Computed values

compound; space group; case; functional; remark; substitution energy [eV]
Hf2ZrRhAu2Al3; Amm2; Sc substituting for Zr, 1 in 4; hybrid DFT (HSE06); doubtful: it includes the strain energy of another functional's geometry; -0.09
RhV7; Im-3m; point defect Au_Rh, substituted fraction x = 1/4; DFT (r2SCAN); -; 1.24
CaLa5S8; I-4; Gd substituting for La (site 1 of 2), 1 in 10; PET-OMat-S (machine-learned potential); -; 0.25
Al3PAsSb; C2221; Mg substituting for Al (next to 2 P and 2 Sb), 1 in 12; DFT (r2SCAN); -; 0.80
chalcopyrite AgAlSe2; I-42d; P substituting for Se, 1 in 16; DFT (PBEsol); -; 1.50
α-PbO2-type GeO2; Pbcn; P substituting for O, 1 in 16; DFT (PBEsol); -; 6.25
AlGa6P4As3; Imm2; point defect Sn_P (site 2 of 4), substituted fraction x = 1/8; DFT (r2SCAN); doubtful; 2.07
WNb2HfC3; R3m; point defect Zr_Nb (3-fold site), substituted fraction x = 1/14; rev-vdW-DF2; doubtful: it includes the strain energy of another functional's geometry; 0.01
Al2Ta3C; P4132; point defect O_C, substituted fraction x = 1/4; DFT (r2SCAN); -; -2.01
2Ha-TaSe2; -; point defect Gd_Ta, substituted fraction x = 1/8; SCAN+rVV10; doubtful: it includes the strain energy of another functional's geometry; -0.80
D019 Ir3Mo; -; point defect Co_Ir, substituted fraction x = 1/18; hybrid DFT (HSE06); doubtful: it includes the strain energy of another functional's geometry; 1.44
Ga3InPAs3; R3m; point defect Pb_In, substituted fraction x = 1/4; DFT (LDA); doubtful: it includes the strain energy of another functional's geometry; 1.19
GeSi7; R3m; Sb substituting for Si (site 12 of 14), 1 in 42; MACE-MPA-0 (machine-learned potential); -; 0.56
U2PN2; P-3m1; Se substituting for P, 1 in 6; DFT (r2SCAN); doubtful: it includes the strain energy of another functional's geometry; -0.82
ZnGeAs2; P-4m2; point defect Bi_Ge, substituted fraction x = 1/8; DFT (LDA); doubtful: it includes the strain energy of another functional's geometry; 1.00
Mg2SiO4; Fd-3m; Ir substituting for Si, 1 in 4; PET-OMat-S (machine-learned potential); -; 9.32
Hf2CN; I41/amd; point defect S_N, substituted fraction x = 1/8; DFT (PBEsol); -; 2.23
Pb3Sn2S3Te2; Cm; As substituting for S (next to 5 Pb and 1 Sn), 1 in 9; r²SCAN+rVV10; doubtful; 1.35
Nb2B3; C2/c; point defect Ga_B (site 1 of 3), substituted fraction x = 1/30; r²SCAN+SOC; doubtful: it includes the strain energy of another functional's geometry; 3.30
GaCr8Ta3; P3m1; point defect Fe_Cr (site 2 of 4), substituted fraction x = 1/24; r²SCAN-L; doubtful: it includes the strain energy of another functional's geometry; -0.20
ZnPd9Zr2; P4/mmm; point defect Sc_Zr, substituted fraction x = 1/4; hybrid DFT (HSE06); -; 0.11
Co3Ta; P63/mmc; point defect Ni_Co, substituted fraction x = 1/18; DFT (PBEsol); -; -0.15
Hg5O4Cl2; Ibam; point defect N_O, substituted fraction x = 1/16; TM; doubtful: it includes the strain energy of another functional's geometry; 3.51
Ba2Rh3PdSb4; C222; Ge substituting for Sb (site 2 of 3), 1 in 12; DFT (PBEsol); -; 0.31
TiZrTe4; P2/m; point defect In_Ti, substituted fraction x = 1/4; PET-OMAD-S (machine-learned potential); doubtful: it includes the strain energy of another functional's geometry; 2.14
Au4Ta; C2/m; point defect Ti_Ta, substituted fraction x = 1/6; hybrid DFT (HSE06); doubtful: it includes the strain energy of another functional's geometry; -1.58
MnNb3Se6; P6322; point defect Sb_Nb (site 2 of 2), substituted fraction x = 1/12; PET-OMat-S (machine-learned potential); -; 3.73
HfSi2; C2/c; point defect Zn_Hf, substituted fraction x = 1/10; DFT (r2SCAN); -; 3.96
Cu3Au-type InPt3; -; point defect Nb_In, substituted fraction x = 1/8; hybrid DFT (HSE06); doubtful; -2.04
SnSiC2; R3m; point defect Bi_Sn, substituted fraction x = 1/7; r²SCAN+D3(BJ); doubtful: it includes the strain energy of another functional's geometry; 2.14
romarchite (SnO); -; point defect Fe_Sn, substituted fraction x = 1/16; hybrid DFT (HSE06); doubtful: it includes the strain energy of another functional's geometry; -0.29
Sn3AlCa4; C2/c; point defect Sc_Ca, substituted fraction x = 1/16; DFT (r2SCAN); -; 0.65